Q: What does r2SCAN give for monoclinic NaAlSi3O8 (Pc, No. 7)?
A: The formation energy from the elements is -3.0 eV/atom.
Experiment gives NaAlSi3O8 (albite, P-1) a formation enthalpy of -3937.9 kJ/mol (298 K).

Task: estimate the HSE06 result for rhombohedral ScAlO3 (R3c, No. 161).
Answer: calculated bandgap 6.7 eV